Cu(100) + 1.0 Br nm⁻² (terrace), etch step *CuBr + *Br → CuBr2(g) (the Cu is an adatom, and takes Br from the terrace), 1.01 nm² cell | r2SCAN+rVV10 | Cu-Br distance at the transition state (a bond that the reaction forms): 3.12 Å | Cu-Br distance at the transition state (a bond that the reaction breaks, shortest of 4): 2.45 Å | Cu-Br distance at the transition state (a bond that the reaction breaks, longest of 4): 3.30 Å | lower bound on the transition state's imaginary frequency: 42 cm-1